Calculated properties

When substitutional F at the O site in a-InGaZnO with In:Ga:Zn = 2:3:1 (charge +1, as a fluoride ion, with F bonded to Ga at 2.05 Å, Zn at 2.09 Å, Zn at 2.13 Å, In at 2.42 Å) is calculated with r²SCAN (remark: a learned potential made the glass; a lower form of another sort isn't counted), the highest harmonic vibrational frequency of the defect atoms (host fixed) is 327 cm-1 and the Bader charge on that F atom is -0.80 e.

When cleavage along the (110) plane of Ru [Fm-3m] (cut between atomic planes 1.34 Å apart) is calculated with r²SCAN, the rigid-body separation energy E_sep at a crack opening of 0.15 Å is 0.180 J/m², the rigid-body separation energy E_sep at a crack opening of 0.3 Å is 0.603 J/m², the rigid-body separation energy E_sep at a crack opening of 0.45 Å is 1.139 J/m², the rigid-body separation energy E_sep at a crack opening of 0.55 Å is 1.521 J/m², the rigid-body separation energy E_sep at a crack opening of 0.6 Å is 1.712 J/m² and the rigid-body separation energy E_sep at a crack opening of 0.8 Å is 2.457 J/m².

When the Va_{Si} defect in β-Si3N4 (charge 0, spin 1, about Cs symmetry, nucleus: Si with 4 N at 1.73 to 1.74 Å, 4.38 Å from the atom with the most spin, mean of 2 alike) is calculated with HSE (remark: the isotropic part lacks core polarization), the weakest principal silicon-29 hyperfine coupling is -1.71 MHz, the ²⁹Si A-tensor principal component of second-largest magnitude is -1.74 MHz and the largest-magnitude principal value of the ²⁹Si hyperfine tensor is -2.89 MHz.

We ran transition-state theory on optB88-vdW//r²SCAN+rVV10 on tetraisopropoxohafnium adsorbed on a full inhibitor layer of butanethiol (bound by BuSH → C4H9* + S* + ½ H2; 2.7 per nm²) on clean W(110) (1.48 nm² cell, gas at 10 Pa) (remark: not checked against measurements; its electronic state is in doubt; with estimated vibrations) and found that its log10 of the fractional coverage of physisorbed or chemisorbed intact molecules in equilibrium with the gas at 250 °C, not counting reactions is -4.1.

When the Cu_{Mo} defect in MoSi2 [I4/mmm] (rich limits set by the pure elements or spontaneous vacancies, ignoring other compounds) is calculated with RPBE on r²SCAN geometries (remark: not checked against measurements; may not be converged with the cell's size), the solution energy of Cu under Mo-rich conditions, relative to bulk Cu is 3.09 eV and the solution energy of Cu under Si-rich conditions, relative to bulk Cu is 1.71 eV.

We ran PBEsol on r²SCAN geometries on slip by 1/2[1-10] on (110) in PbS [Fm-3m] (remark: not checked against measurements; the crystal is soft or unstable, so it depends on the cell's height) and found that its unstable SFE with out-of-plane relaxation only is 430 mJ/m².

We ran BEEF-vdW on rev-vdW-DF2 geometries on an ordered monolayer of the phosphonic acid C11H25O3P (R-PO(OH)2 → RPO3H* + ½ H2, R = undecyl) on clean Mo(110) (4.09 molecules per nm², 2 per cell) (remark: this kind of calculation missed its lab check; such changes were mostly too negative) and found that its WF shift vs. uncoated substrate is -2.21 eV.

We ran r²SCAN+rVV10 on one He atom in TiO2 glass (at one cell's lowest site, centred 2.49 Å from the nearest atom of the undisturbed glass, closest contact He to O 2.52 Å) (remark: not checked against measurements; a learned potential made the glass) and found that its E_sol (vs. free gas, < 0 if bound) is 0.08 eV and its change in zero-point energy on dissolution is 0.05 eV.

We ran HSE06 on r²SCAN+rVV10 geometries on wurtzite-type AlN with calcium substituted on 16.7% and titanium on 16.7% of the cation sites ((0001) film at 0% biaxial strain, one quasi-random Al32Ca8Ti8N48 cell) (remark: this method missed its lab check) and found that its calculated Eg (counting any defect levels) is 2.49 eV.

We ran scalar-relativistic PBE0 on an isolated neutral Tc–Tl atom pair (lowest electronic state found, head-on collision, by centre-of-mass energy) (remark: not checked against measurements; lacks spin-orbit coupling, which matters here) and found that its distance of closest approach at 1 eV is 2.106 Å, its distance of closest approach at 3 eV is 1.993 Å, its distance of closest approach at 10 eV is 1.792 Å, its distance of closest approach at 30 eV is 1.545 Å and its distance of closest approach at 100 eV is 1.246 Å.

When a Cl atom (bonded to Ta) of intact adsorbed TaCl5 on clean Cu(111) (coverage 1.14 per nm²) is calculated with RPBE ΔSCF on r²SCAN+rVV10 geometries (remark: its lab check passed, but had no case like this; a charge-transfer final state, so the main line may lie higher), the Cl 2p3/2 binding energy (referenced to the Fermi level, calibrated to one measured line) is 198.06 eV.

When F_O in amorphous In-Zn oxide (In:Zn = 1:3) (at an O site originally bonded to Zn at 1.92 Å, Zn at 2.15 Å, In at 2.17 Å, In at 2.43 Å) is calculated with r²SCAN (remark: a learned potential made the glass; not checked against measurements; one site in one model), the reaction energy ΔE for V_O (charge 0) + ½F2 → filled site (charge +1) with EF at the conduction band minimum (negative if favourable) is -4.85 eV and the reaction energy ΔE for V_O (charge +2) + ½F2 → filled site (charge +1) with EF at the conduction band minimum (negative if favourable) is -4.32 eV.

When the As_{i} defect in MgO (charge +3, no free-carrier scattering, 1e20 defects/cm³) is calculated with HSE06 (partly with r²SCAN force constants) + T-matrix and Boltzmann transport (remark: the same calculation in r2SCAN missed its lab check on dopants that give free carriers; the defect's scattering is probably a little low), the κL (300 K, massless defect, IFC perturbation only) is 31.0 W/mK.

We ran transition-state theory on r²SCAN+rVV10 on the reaction Si-O + H2O → Si-OH + H-O of one molecule with one Si-O bond in amorphous silicon oxycarbide with 9% C and no H (modelled as Si42C10O64) (at one 1.63 Å bond picked as typical, with the attacked Si bonded to 3 O and 1 C, and the leaving O to 2 Si at an angle of 139° to the bond) (remark: not checked against measurements; the glass is a bond-switching model; other bonds change too; the highest of 3 saddles; rough, as the saddle's unstable mode wasn't resolved; no tunnelling or back reaction) and found that its log10 of the reaction rate per bond in s⁻¹ at 400 °C, in equilibrium with the gas at 1 bar is -10.7 and its log10 of the reaction rate per bond in s⁻¹ at 900 °C, in equilibrium with the gas at 1 bar is -4.2.

We ran ωB97M-V//ωB97X-D3(BJ) on the gas-phase DEA reaction TaCl(OH) + e⁻ → Ta(OH) + Cl⁻ (remark: not checked against measurements; a ground state's spin is unsure) and found that its thermodynamic threshold energy at 0 K is 1.44 eV.

We ran B2GP-PLYP-D3(BJ)//ωB97X-D3(BJ) on the gas-phase dissociation Te(SiMe3)F → TeF + SiMe3 (remark: not checked against measurements) and found that its BDE at 0 K is 2.84 eV.

When the unimolecular decomposition of the free BH2(NH2) cation to H + BH(NH2)⁺ is calculated with ωB97M-V//ωB97X-D3(BJ) (remark: not checked against measurements), the energy change on dissociation at 0 K is 0.91 eV.

When polar orthorhombic (Pca2_1) Hf0.5Zr0.5O2, Gd on 12.5% of cation sites, Ce on 6.25% of cation sites, compensating O vacancies on 3.12% of O sites (stress-free, one quasi-random Hf13Zr13Gd4Ce2O62 cell) is calculated with HSE06 on r²SCAN+rVV10 geometries (remark: not checked against measurements; the polar phase is strongly distorted; a more distorted form of the stress-free polar phase is lower; 4f levels left out), the calculated Eg (counting any defect levels) is 3.94 eV.

When the reaction H* + H* → H2(g) (recombinative desorption) at the two atoms of the upper terrace's last dimer (Ge-H and Ge-H) on H-covered Si(001)-2×1 with rebonded SB steps (4.73 nm² cell) is calculated with RPBE//r²SCAN+rVV10 (remark: r2SCAN+rVV10 missed its lab check on barriers), the Ea is 1.83 eV and the reverse activation energy from the adsorbed products is 0.82 eV.

We ran harmonic transition-state theory on r²SCAN+rVV10//rev-vdW-DF2 on surface decomposition of SiFI2* to SiI2* + F* on the Si termination of NbSi2(10-12) (remark: the same calculation in rev-vdW-DF2 missed its lab check on barriers) and found that its lg(k_fwd/s⁻¹) at 200 °C is 5.9, its lg(k_fwd/s⁻¹) at 300 °C is 7.1 and its lg(k_fwd/s⁻¹) at 400 °C is 7.9.

When ZnO (hexagonal, P63mc) with 6.25% Sb occupancy on the Zn site (2.6×10²¹ cm⁻³) (periodic array of neutral dopants, at the undoped r2SCAN lattice, site symmetry 1, no spin-orbit coupling) is calculated with r²SCAN (remark: not checked against measurements; another form is close in energy, and other methods may prefer it), the height of the Fermi level above the conduction band bottom for rigid-band doping of the pure crystal to the same free-electron density is 1.769 eV and the rigid-band density of states at the Fermi level of the undoped host at the same electron concentration is 3.3e+21 per eV per cm³.

We ran one-shot HSE06 on r²SCAN+rVV10 orbitals and geometries on a free-standing α-Ga2O3(11-20) slab (corundum, R-3c) with 6 cation layers (indexed on a 5.0 × 5.0 × 13.4 Å cell, with 2 HF taken up on each face per 39 Å² cell) (remark: this method missed its lab check; sensitive to the arrangement of H; the k-mesh can miss a band edge) and found that its bulk-referenced ionization potential (average of the two surfaces) is 8.94 eV.

When F⁻-induced Ge–Si bond scission in the SiGe model cluster Ge(SiH3)(OH)2-SiH3 in water (3 further explicit waters, etchant at 1 mol/L, an alternative to the lowest path found, direct path with no adduct) is calculated with LC-ωPBE-D3(BJ)/SMD//B3LYP-D4 (remark: this method missed its lab check; ωB97M-V's barriers for Ge and SiGe are far above those from measured etch rates), the Gibbs free energy barrier at 25 °C (largest rise from the reactants or any preceding minimum) is 140.6 kJ mol⁻¹.

We ran rev-vdW-DF2 on the Langmuir–Hinshelwood reaction between Mo(NH2)(OH)* and H* giving Mo(NH2)* and H2O* on Mo/N-terminated beta-Mo2N(001) (remark: this method puts whole depositions too far uphill; the program warned about an electronic state) and found that its ΔEr (each adsorbed species calculated separately) is 1.74 eV.